PBEsol ΔSCF on r2SCAN+rVV10 geometries predicts that a surface Hf atom (bonded to 6 O; 0.8 Å below the adsorbate-free surface's top heavy atom) beside intact adsorbed AlMe2(OiPr) on bare, unpassivated (001) surface of the monoclinic polymorph of HfO2 (adsorbed at an areal density of 0.95/nm²) (remark: its lab check passed, but had no case like this; the surface is metastable, as it has a lower form; its calibration, in a metal, may not carry over; at best metastable, as a reacted form is lower; a bond of the surface opens; less sure for a transition metal in a compound) has a Hf 4f7/2 BE (vs. E_vac of the adsorbate-free surface, one-point calibration to experiment) of 21.75 eV.